As dangling bond (backed by two Ga and one In) with O in place of the As near the interface of Al2O3 on In0.5Ga0.5As(110), 0.6 Å deep in In0.5Ga0.5As, from interface 1 at its top (110) face bordering Al2O3 / HSE06 (remark: one site in one model; the defect moves or rebonds away from this site; not checked against measurements) / passivation reaction energy (negative if exothermic) exchanging atoms with O2 molecules and grey As (Fermi level at mid-gap of In0.5Ga0.5As): -1.42 eV